Relaxed structures from a DFT study of Mn on Si's site at the perfect screw dislocation in Si (Fd-3m)

They can include metastable forms and reference structures, such as a clean host or a free molecule. Learned potentials proposed many of the starting structures, and made any amorphous part.

The defect in the dipole's cell (MnSi575, net moment 3 μB), relaxed in r2SCAN:
576
Lattice="20.3435 -18.8596 1.9249 19.8426 18.8596 -1.9245 0 0 15.3992" pbc="T T T"
Si 28.893 9.824 -0.967
Si 13.282 8.968 -0.681
Si 26.657 9.087 -0.749
Si 24.443 5.944 -0.553
Si 13.28 6.612 -0.619
Si 24.411 13.009 -0.58
Si 17.767 5.877 -0.458
Si 19.986 6.682 -0.452
Si 19.974 9.039 -0.495
Si 15.503 9.774 -0.549
Si 22.197 9.841 -0.541
Si 15.498 12.132 -0.517
Si 22.188 12.2 -0.488
Si 17.718 12.933 -0.446
Si 17.798 3.523 -0.315
Si 17.695 15.289 -0.316
Si 19.908 16.102 -0.295
Si 15.742 0.366 -0.018
Si 22.361 0.419 -0.012
Si 39.051 0.385 0.007
Si 19.844 18.455 -0.049
Si 13.576 -0.449 0.056
Si 5.593 0.44 0.08
Si 28.81 0.58 0.097
Si 24.652 -3.488 0.424
Si 13.507 -2.808 0.365
Si 5.485 2.785 0.36
Si 34.528 3.478 0.371
Si 32.31 2.659 0.479
Si 11.321 -3.697 0.645
Si 26.859 -2.643 0.573
Si 7.717 3.508 0.612
Si 11.308 -6.015 0.716
Si 7.709 5.883 0.712
Si 30.029 6.693 0.826
Si 29.131 -9.008 0.948
Si 29.119 -6.629 0.889
Si 30.029 9.046 0.909
Si 9.056 -6.679 1.037
Si 9.921 9.021 0.985
Si 27.778 6.039 1.141
Si 9.923 6.655 1.059
Si 31.347 -5.889 1.197
Si 27.777 3.729 1.189
Si 12.157 9.766 1.198
Si 25.547 9.85 1.23
Si 31.33 -3.513 1.287
Si 25.545 12.214 1.295
Si 6.762 -2.664 1.377
Si 12.207 2.68 1.356
Si 14.411 5.846 1.352
Si 16.634 6.646 1.442
Si 23.331 6.7 1.397
Si 16.625 9.003 1.392
Si 23.321 9.059 1.367
Si 18.847 9.805 1.43
Si 14.372 12.916 1.395
Si 4.543 -3.487 1.496
Si 33.564 -2.794 1.533
Si 25.593 2.854 1.48
Si 14.428 3.488 1.498
Si 21.109 5.902 1.48
Si 18.836 12.161 1.473
Si 21.055 12.966 1.461
Si 10.288 -0.547 1.607
Si 18.925 2.736 1.642
Si 21.138 3.545 1.616
Si 21.026 15.32 1.601
Si 33.438 -0.45 1.803
Si 2.192 0.415 1.904
Si 12.408 0.356 1.889
Si 19.004 0.387 1.916
Si 35.673 0.36 1.906
Si 25.695 0.544 1.877
Si 16.794 -0.428 1.963
Si 6.675 -0.339 2.027
Si 23.494 -0.342 1.976
Si 19.154 -16.122 2.175
Si 21.366 -15.306 2.2
Si 21.314 -3.519 2.236
Si 16.837 -2.78 2.196
Si 21.346 -12.951 2.334
Si 19.097 -6.69 2.347
Si 14.624 -3.583 2.295
Si 23.537 -2.699 2.303
Si 35.646 2.704 2.252
Si 4.359 3.573 2.286
Si 16.884 -12.214 2.367
Si 23.565 -12.147 2.413
Si 16.878 -9.854 2.422
Si 19.101 -9.049 2.385
Si 14.635 -5.937 2.422
Si 21.318 -5.88 2.365
Si 14.661 -13.018 2.451
Si 23.563 -9.788 2.451
Si 25.778 -6.622 2.539
Si 10.155 -2.772 2.513
Si 28.797 0.625 2.528
Si 31.171 3.506 2.52
Si 12.42 -9.078 2.616
Si 25.784 -8.98 2.594
Si 12.421 -6.732 2.628
Si 27.974 -3.381 2.688
Si 8.814 2.868 2.659
Si 31.16 5.864 2.676
Si 27.987 -5.795 2.755
Si 8.71 0.562 2.933
Si 28.894 9.831 2.891
Si 7.934 -5.865 3.031
Si 28.93 2.883 3.016
Si 32.498 -6.742 3.116
Si 11.058 5.851 3.051
Si 26.666 6.713 3.137
Si 26.664 9.072 3.133
Si 7.946 -3.497 3.152
Si 30.223 -2.759 3.235
Si 11.062 3.484 3.188
Si 13.283 6.636 3.235
Si 13.274 8.999 3.171
Si 24.448 5.917 3.32
Si 15.501 9.783 3.3
Si 22.194 9.833 3.307
Si 15.492 12.139 3.33
Si 24.408 12.998 3.259
Si 34.7 -3.587 3.445
Si 24.477 3.555 3.437
Si 17.759 5.869 3.389
Si 19.98 6.675 3.394
Si 19.971 9.031 3.352
Si 22.186 12.192 3.358
Si 17.712 12.941 3.405
Si 36.915 -2.784 3.547
Si 3.392 -2.719 3.479
Si 15.569 2.699 3.479
Si 17.786 3.512 3.528
Si 17.687 15.297 3.535
Si 22.259 2.762 3.56
Si 19.9 16.106 3.559
Mn 27.001 -0.487 3.714
Si 3.239 -0.379 3.818
Si 36.859 -0.431 3.774
Si 15.614 0.357 3.836
Si 22.326 0.411 3.84
Si 32.408 0.365 3.834
Si 39.07 0.382 3.829
Si 19.826 18.457 3.822
Si 13.387 -0.457 3.936
Si 20.127 -0.402 3.863
Si 5.405 0.436 3.899
Si 22.492 -16.095 4.099
Si 18.023 -15.348 4.132
Si 17.957 -3.566 4.135
Si 20.169 -2.754 4.121
Si 30.243 -0.528 4.092
Si 13.492 -2.801 4.213
Si 5.472 2.794 4.211
Si 34.507 3.484 4.237
Si 18.001 -12.991 4.272
Si 24.685 -12.932 4.34
Si 20.222 -12.185 4.268
Si 20.214 -9.829 4.313
Si 15.757 -6.721 4.335
Si 22.424 -6.674 4.318
Si 17.975 -5.921 4.264
Si 24.634 -3.526 4.302
Si 13.546 -12.231 4.423
Si 15.76 -9.078 4.363
Si 22.435 -9.029 4.362
Si 24.644 -5.881 4.429
Si 32.278 2.689 4.37
Si 26.909 -12.151 4.515
Si 13.542 -9.88 4.494
Si 26.907 -9.796 4.534
Si 11.259 -3.523 4.46
Si 7.658 3.684 4.499
Si 11.266 -5.898 4.553
Si 26.833 -2.732 4.635
Si 7.669 6.003 4.578
Si 29.133 -6.673 4.718
Si 30.014 6.642 4.67
Si 29.134 -9.036 4.777
Si 9.926 9.028 4.835
Si 30.015 9.008 4.753
Si 9.05 -6.666 4.897
Si 9.921 6.669 4.903
Si 31.389 -6.015 5.027
Si 27.802 5.849 5.003
Si 31.398 -3.695 5.092
Si 27.813 3.46 5.078
Si 12.157 9.777 5.074
Si 25.532 9.87 5.076
Si 25.53 12.225 5.148
Si 6.771 -2.696 5.197
Si 12.216 2.65 5.233
Si 14.409 5.833 5.198
Si 23.321 6.699 5.244
Si 16.625 9.001 5.239
Si 23.316 9.059 5.216
Si 4.549 -3.504 5.334
Si 25.612 2.639 5.312
Si 21.101 5.902 5.328
Si 16.632 6.641 5.291
Si 18.848 9.805 5.277
Si 18.84 12.163 5.318
Si 14.377 12.917 5.252
Si 21.061 12.969 5.307
Si 33.582 -2.808 5.373
Si 14.436 3.471 5.35
Si 21.036 15.327 5.445
Si 8.691 0.531 5.456
Si 18.914 2.735 5.486
Si 21.127 3.546 5.459
Si 25.688 0.231 5.643
Si 6.571 -0.372 5.732
Si 33.613 -0.447 5.658
Si 18.983 0.383 5.734
Si 35.792 0.361 5.747
Si 16.789 -0.433 5.763
Si 23.436 -0.415 5.793
Si 2.191 0.413 5.801
Si 12.304 0.325 5.881
Si 19.159 -16.128 6.018
Si 21.371 -15.319 6.045
Si 16.827 -2.784 6.035
Si 14.616 -3.593 6.139
Si 21.267 -3.552 6.087
Si 35.665 2.701 6.092
Si 4.355 3.569 6.142
Si 21.348 -12.964 6.181
Si 16.877 -12.216 6.221
Si 19.092 -9.059 6.239
Si 19.082 -6.704 6.202
Si 21.299 -5.904 6.219
Si 23.477 -2.753 6.155
Si 14.654 -13.017 6.314
Si 23.567 -12.164 6.264
Si 16.871 -9.859 6.276
Si 23.557 -9.81 6.301
Si 14.63 -5.948 6.263
Si 12.404 -9.092 6.438
Si 25.785 -9.036 6.441
Si 12.406 -6.733 6.43
Si 25.776 -6.679 6.391
Si 8.823 2.754 6.366
Si 31.113 3.481 6.417
Si 28.021 -3.605 6.531
Si 10.164 -2.881 6.506
Si 31.13 5.849 6.54
Si 28.013 -5.945 6.616
Si 30.319 -0.582 6.65
Si 28.888 9.81 6.732
Si 10.27 -0.576 6.785
Si 7.917 -5.862 6.889
Si 30.254 -2.892 6.943
Si 11.042 5.847 6.895
Si 26.657 6.704 6.928
Si 26.656 9.059 6.948
Si 32.498 -6.728 7.01
Si 7.915 -3.496 7.031
Si 28.905 2.742 7.046
Si 11.031 3.479 7.011
Si 13.283 8.966 7.016
Si 24.453 5.874 7.133
Si 13.28 6.61 7.08
Si 15.502 9.774 7.149
Si 24.409 13.01 7.118
Si 24.479 3.497 7.239
Si 17.764 5.876 7.24
Si 19.984 6.681 7.245
Si 19.972 9.038 7.204
Si 22.195 9.841 7.155
Si 15.499 12.132 7.18
Si 22.187 12.2 7.21
Si 34.702 -3.588 7.297
Si 3.411 -2.721 7.32
Si 15.584 2.707 7.338
Si 17.718 12.934 7.253
Si 36.913 -2.783 7.406
Si 22.249 2.747 7.393
Si 17.795 3.522 7.381
Si 17.696 15.289 7.381
Si 19.908 16.104 7.403
Si 32.368 0.32 7.544
Si 19.843 18.456 7.644
Si 3.368 -0.377 7.675
Si 20.074 -0.412 7.7
Si 26.645 -0.418 7.735
Si 36.856 -0.432 7.66
Si 15.74 0.365 7.676
Si 22.278 0.396 7.66
Si 39.05 0.385 7.696
Si 13.573 -0.45 7.753
Si 5.594 0.44 7.78
Si 22.485 -16.094 7.959
Si 18.034 -15.342 7.976
Si 17.935 -3.569 7.986
Si 20.144 -2.761 7.972
Si 28.754 0.524 7.981
Si 18.008 -12.988 8.119
Si 20.226 -12.184 8.114
Si 17.959 -5.925 8.116
Si 24.637 -3.524 8.132
Si 13.504 -2.81 8.064
Si 5.485 2.783 8.06
Si 34.519 3.469 8.075
Si 24.686 -12.936 8.201
Si 20.217 -9.829 8.162
Si 15.747 -9.084 8.215
Si 22.438 -9.029 8.21
Si 15.74 -6.727 8.187
Si 22.429 -6.673 8.166
Si 32.3 2.646 8.19
Si 13.52 -12.232 8.278
Si 13.519 -9.867 8.344
Si 24.652 -5.879 8.271
Si 11.319 -3.702 8.344
Si 26.863 -2.726 8.315
Si 7.718 3.505 8.314
Si 26.903 -12.139 8.416
Si 26.906 -9.791 8.416
Si 11.305 -6.021 8.416
Si 7.71 5.879 8.415
Si 30.012 6.671 8.53
Si 29.147 -9.064 8.649
Si 29.153 -6.711 8.592
Si 30.019 9.03 8.61
Si 9.053 -6.689 8.736
Si 9.928 9.003 8.698
Si 27.762 5.999 8.848
Si 9.927 6.643 8.767
Si 31.361 -5.911 8.894
Si 27.747 3.678 8.911
Si 12.162 9.757 8.901
Si 25.546 9.845 8.92
Si 31.358 -3.535 8.98
Si 25.544 12.211 8.989
Si 6.761 -2.664 9.076
Si 12.207 2.682 9.058
Si 14.41 5.846 9.052
Si 16.634 6.646 9.141
Si 23.334 6.68 9.073
Si 16.624 9.003 9.092
Si 23.323 9.046 9.053
Si 18.845 9.805 9.129
Si 14.379 12.912 9.096
Si 4.542 -3.487 9.196
Si 33.584 -2.803 9.228
Si 25.568 2.773 9.205
Si 14.429 3.488 9.199
Si 21.109 5.896 9.173
Si 18.834 12.162 9.173
Si 21.053 12.967 9.159
Si 10.291 -0.548 9.308
Si 18.921 2.733 9.338
Si 21.136 3.539 9.306
Si 21.024 15.322 9.3
Si 33.475 -0.456 9.484
Si 23.332 -0.392 9.641
Si 2.192 0.416 9.601
Si 12.411 0.357 9.591
Si 18.984 0.383 9.616
Si 25.496 0.418 9.557
Si 35.699 0.36 9.593
Si 16.78 -0.431 9.664
Si 6.675 -0.339 9.728
Si 19.154 -16.123 9.871
Si 21.365 -15.308 9.898
Si 21.273 -3.545 9.929
Si 16.828 -2.784 9.898
Si 35.656 2.704 9.949
Si 21.344 -12.954 10.033
Si 19.083 -6.703 10.047
Si 14.617 -3.588 9.996
Si 23.484 -2.733 9.986
Si 4.359 3.573 9.986
Si 16.877 -12.222 10.068
Si 23.563 -12.152 10.113
Si 16.871 -9.863 10.123
Si 19.092 -9.06 10.086
Si 14.629 -5.943 10.123
Si 21.301 -5.899 10.065
Si 14.654 -13.027 10.153
Si 23.562 -9.795 10.151
Si 25.787 -6.638 10.24
Si 10.156 -2.773 10.212
Si 31.155 3.486 10.231
Si 12.411 -9.09 10.317
Si 25.782 -8.992 10.295
Si 12.414 -6.741 10.328
Si 28.041 -3.514 10.337
Si 28.026 -5.88 10.44
Si 8.815 2.867 10.361
Si 31.152 5.851 10.379
Si 28.801 0.559 10.496
Si 8.711 0.56 10.634
Si 28.892 9.834 10.589
Si 7.933 -5.868 10.728
Si 28.908 2.869 10.748
Si 32.509 -6.751 10.818
Si 11.059 5.851 10.761
Si 26.658 6.726 10.828
Si 26.661 9.08 10.826
Si 7.946 -3.498 10.851
Si 30.257 -2.786 10.923
Si 11.063 3.484 10.894
Si 13.285 6.636 10.938
Si 13.276 8.998 10.877
Si 24.44 5.93 11.008
Si 19.972 9.029 11.05
Si 15.502 9.782 11.003
Si 22.195 9.83 10.995
Si 15.492 12.139 11.036
Si 24.407 12.998 10.954
Si 34.711 -3.591 11.147
Si 24.454 3.576 11.123
Si 17.761 5.868 11.088
Si 19.983 6.672 11.091
Si 22.187 12.189 11.052
Si 17.712 12.941 11.107
Si 36.922 -2.785 11.248
Si 3.39 -2.718 11.178
Si 15.572 2.699 11.181
Si 17.79 3.511 11.228
Si 17.687 15.298 11.24
Si 22.247 2.765 11.257
Si 19.9 16.107 11.261
Si 26.775 -0.346 11.417
Si 3.236 -0.377 11.517
Si 36.874 -0.431 11.47
Si 15.618 0.358 11.544
Si 22.285 0.417 11.546
Si 32.513 0.362 11.528
Si 39.08 0.384 11.526
Si 19.824 18.457 11.526
Si 13.39 -0.455 11.64
Si 20.1 -0.403 11.57
Si 5.403 0.437 11.599
Si 22.492 -16.094 11.797
Si 18.03 -15.345 11.83
Si 17.951 -3.568 11.837
Si 20.162 -2.754 11.822
Si 30.402 -0.557 11.787
Si 13.493 -2.8 11.916
Si 5.471 2.795 11.912
Si 34.525 3.492 11.934
Si 18.006 -12.988 11.971
Si 24.686 -12.933 12.041
Si 20.226 -12.18 11.967
Si 20.219 -9.822 12.013
Si 15.754 -6.724 12.035
Si 22.437 -6.659 12.014
Si 17.971 -5.923 11.965
Si 24.638 -3.489 11.97
Si 13.539 -12.239 12.124
Si 15.756 -9.081 12.063
Si 22.441 -9.018 12.06
Si 24.66 -5.852 12.117
Si 26.857 -2.664 12.103
Si 32.306 2.687 12.061
Si 26.909 -12.152 12.217
Si 13.538 -9.886 12.195
Si 26.909 -9.798 12.236
Si 11.26 -3.522 12.16
Si 7.657 3.685 12.2
Si 11.266 -5.897 12.252
Si 7.669 6.004 12.279
Si 29.144 -6.687 12.428
Si 30.023 6.664 12.368
Si 29.138 -9.045 12.488
Si 30.022 9.025 12.452
Si 9.05 -6.664 12.595
Si 9.918 6.676 12.612
Si 9.921 9.04 12.55
Si 31.399 -6.024 12.728
Si 27.802 5.909 12.702
Si 31.412 -3.705 12.798
Si 27.805 3.543 12.772
Si 12.155 9.78 12.779
Si 25.53 9.879 12.772
Si 25.53 12.231 12.845
Si 6.771 -2.696 12.895
Si 12.218 2.65 12.935
Si 14.412 5.834 12.9
Si 23.316 6.716 12.936
Si 16.627 9 12.94
Si 23.313 9.071 12.91
Si 4.549 -3.504 13.031
Si 25.583 2.796 13.046
Si 21.102 5.905 13.029
Si 16.635 6.641 12.991
Si 18.851 9.803 12.977
Si 18.841 12.162 13.019
Si 14.373 12.918 12.958
Si 21.063 12.966 13.005
Si 33.595 -2.809 13.076
Si 14.439 3.471 13.052
Si 21.037 15.324 13.145
Si 8.69 0.531 13.156
Si 18.918 2.737 13.19
Si 21.129 3.549 13.165
Si 25.682 0.454 13.336
Si 6.57 -0.372 13.431
Si 33.67 -0.448 13.368
Si 16.8 -0.43 13.476
Si 23.466 -0.367 13.47
Si 2.19 0.414 13.503
Si 18.997 0.387 13.457
Si 35.833 0.364 13.454
Si 12.305 0.326 13.584
Si 19.164 -16.125 13.717
Si 21.376 -15.314 13.745
Si 16.834 -2.78 13.741
Si 14.622 -3.588 13.842
Si 21.294 -3.526 13.781
Si 23.509 -2.709 13.838
Si 35.678 2.705 13.791
Si 4.356 3.574 13.842
Si 21.353 -12.957 13.881
Si 16.885 -12.208 13.92
Si 19.1 -9.047 13.938
Si 19.094 -6.69 13.9
Si 21.314 -5.882 13.915
Si 14.664 -13.01 14.012
Si 23.571 -12.154 13.963
Si 16.879 -9.85 13.974
Si 23.564 -9.797 13.999
Si 14.634 -5.943 13.963
Si 12.41 -9.082 14.137
Si 25.791 -9.013 14.137
Si 12.41 -6.725 14.129
Si 25.785 -6.65 14.081
Si 8.822 2.754 14.066
Si 31.142 3.507 14.097
Si 28.003 -3.488 14.152
Si 10.165 -2.88 14.205
Si 31.146 5.872 14.233
Si 28.006 -5.856 14.277
Si 30.394 -0.579 14.273
Si 10.269 -0.575 14.484
Si 7.917 -5.858 14.587
Si 30.254 -2.874 14.631
Si 11.042 5.847 14.596
Si 26.656 6.743 14.632
Si 32.493 -6.724 14.719
Si 7.916 -3.494 14.73
Si 28.926 2.814 14.696
Si 11.031 3.479 14.711
Si 34.696 -3.587 15.007
Si 3.412 -2.722 15.02
Si 15.587 2.708 15.039
Si 24.46 3.597 14.961
Si 36.909 -2.782 15.112
Si 22.259 2.768 15.105
Si 32.398 0.332 15.233
Si 3.367 -0.378 15.376
Si 20.134 -0.394 15.416
Si 36.858 -0.432 15.379
Si 26.678 -0.325 15.368
Si 22.486 -16.092 15.66
Si 18.043 -15.336 15.675
Si 17.959 -3.555 15.687
Si 20.176 -2.745 15.675
Si 18.015 -12.981 15.819
Si 20.233 -12.176 15.813
Si 17.973 -5.912 15.815
Si 24.688 -12.929 15.9
Si 20.225 -9.819 15.86
Si 15.757 -9.072 15.914
Si 22.445 -9.013 15.908
Si 15.752 -6.715 15.886
Si 22.441 -6.655 15.863
Si 13.534 -12.216 15.975
Si 13.529 -9.853 16.042
Si 24.662 -5.85 15.962
Si 26.903 -12.128 16.114
Si 26.905 -9.776 16.112
